Computed values

| Crystal | Space group | Case | Theory | Remark | Result | experiment |
|---|---|---|---|---|---|---|
| TiSrCl6 | P1 | - | r²SCAN+rVV10 | - | mass density 2.75 g/cm³; E_coh per atom 4.09 eV/atom | - |
| CdYCsSe3 | Cmcm | gap: own, wavelength: 589, thickness: 500 | r²SCAN+rVV10 | - | Δn(589 nm) 0.189 | - |
| Na2PdSn2 | I41/amd | - | r2SCAN | - | hyperbolic bandwidth 0.00 eV; C*_ab 2; L* 73; CIE a* 1; yellowness (b*) -1; lowest of the three principal plasma energies 4.48 eV | - |
| ilmenite-type SnTiO3 | R-3 | - | an independent-particle absorption spectrum (r²SCAN, shifted to HSE06's gap) | by direct transitions alone, 0.50 eV above the indirect gap | absorption onset (α = 1 μm⁻¹) 2.68 eV | - |
| ThBe2H2 | P-3m1 | - | phonons alone in PBEsol, at 300 K | - | 300 K mean free path of conduction electrons 32.6 nm | - |
| BNT (NaBiTi2O6) | P1 | - | r2SCAN | - | mass density 5.82 g/cm³; E_coh per atom 5.62 eV/atom | Na0.5Bi0.5TiO3 (alloy, rhombohedral perovskite, R3c): density 6.01 g/cm³ (ceramic, X-ray density, powder XRD Rietveld) |
| AuKPo | P63/mmc | - | HSE06 with spin-orbit coupling | - | bandgap calculated using HSE06 with SOC 0.61 eV; HSE06 topological band gap 0.00 eV | - |
| InKIBr3 | Cc | - | evGW0 | - | calculated band gap 5.43 eV | - |
| LiNO3·H2O | P1 | - | vdW-DF3-opt2 | - | mass density 1.80 g/cm³ | - |
| PdTiSi | Pnma | - | r2SCAN | - | calculated band gap 0.00 eV | - |
| PbSrGeSe4 | Ama2 | - | G0W0 from r²SCAN (with r²SCAN's spin-orbit coupling added) | - | calculated min. direct gap (G0W0, incl. SOC) 2.45 eV; smallest vertical gap minus band gap by single-shot GW including spin-orbit effects 0.07 eV | - |
| SnZnYb | P63mc | element: Zn | r²SCAN, harmonic | - | frequency of the lowest-lying optic mode at the Brillouin-zone centre (r²SCAN, imaginary taken as negative) 82 cm-1; ω_max(Γ) (r2SCAN, no LO-TO splitting) 178 cm-1; ω_min at cell-doubling q-points (r2SCAN, negative if imaginary) 52 cm-1; r2SCAN most negative phonon frequency (0 if no imaginary modes) 0 cm-1; ω_max (r2SCAN) 183 cm-1; average phonon frequency (r2SCAN) 110 cm-1 | - |
| Ga2PtCl6 | Fm-3m | - | rev-vdW-DF2 | - | cell volume per atom 24.3 Å³/atom | - |
| Chevrel-phase Mo6HgS8 | - | - | r2SCAN | - | total solar absorptance of a smooth, flat surface 58 %; plasmonic quality factor −ε_1/ε_2 at 633 nm 0.00; R at 633 nm 46 %; visible light transmittance of a film 10 nm thick 27 %; ΔR between polarizations at 633 nm 8 points; ratio of the second-largest to the largest principal plasma energy 0.98 | - |
| Hg2SnF4 | I4/m | - | r²SCAN+rVV10 with independent particles and HSE06's gap, at long wavelengths | - | Δn(ω→0) in the IPA 0.363; static refractive index in the independent-particle approximation 2.09 | - |
| Au3ScCl6 | P-31c | - | r²SCAN+rVV10 | - | mass density 5.93 g/cm³; energy relative to competing phases 40 meV atom⁻¹; E_coh per atom 3.51 eV/atom | - |
| Al2CuNiSi2 | R-3m | - | r2SCAN | - | heat of formation -0.28 eV/atom | - |
| AlSrGeH | P3m1 | temperature: 300, bands: hse06, carriers: holes, doping: 19 | strained cells' stresses (r²SCAN) | - | longitudinal (P-wave) modulus fed into AMSET 112 GPa | - |
| BiKF4 | P4/mmm | - | r2SCAN | - | mass density 5.48 g/cm³; E_coh per atom 3.88 eV/atom | - |
| HfSrSeS2 | Pnma | - | r²SCAN+rVV10 | - | m*_DOS,e 0.64 m_0; minimum directional electron effective mass 0.25 m_0; m*_e along the heaviest axis 1.44 m_0; splitting between the lowest and next conduction bands at the conduction band minimum 0.31 eV; hole density-of-states effective mass 0.74 m_0; effective hole mass m_h* along the direction of smallest mass 0.29 m_0 | - |
| LiBr3·2H2O | P1 | - | r²SCAN+rVV10 | - | heat of formation -0.98 eV/atom | - |
| yttrium triamide (Y(NH2)3) | P21/c | - | r²SCAN+D3 | - | calculated band gap 3.17 eV | - |
| ErOAt | P4/nmm | - | r²SCAN+rVV10 | - | heat of formation -2.95 eV/atom | - |
| Zr2PTe2 | R-3m | - | r²SCAN+rVV10 | - | heat of formation -1.29 eV/atom | - |
| BiSrTlCl6 | P3 | - | r²SCAN+rVV10 | - | heat of formation -1.80 eV/atom | - |
| TaNa3Cs2O5 | C2/c | - | r2SCAN | - | mass density 5.30 g/cm³; energy relative to competing phases 12 meV atom⁻¹; E_coh per atom 4.58 eV/atom | - |
| BeNa2SiO4 | I-4 | - | HSE06 | - | calculated E_g^dir 6.85 eV; mass density 2.89 g/cm³ | - |
| niobium dioxide fluoride (NbO2F) | P3m1 | - | r2SCAN | - | heat of formation -3.05 eV/atom | - |
| Mo2Hg3O8 | C2/m | - | r²SCAN+D4 | - | mass density 6.77 g/cm³ | - |
| CaCu5-type Co5Y | - | - | r²SCAN, from the Fermi surface | - | directionally averaged Drude plasma energy 4.04 eV | - |
| NbSbO4 | Pna21 | - | r²SCAN+rVV10 | - | magnetization M 0.00 μB per atom | - |
| Sn2InSbO8 | C2/m | - | r2SCAN | - | calculated E_g^dir 1.72 eV | - |